Computed values

## Np3AcCs2O12 [C2/m]
DFT-r2SCAN results
mean atomic volume: 18.9 Å³ per atom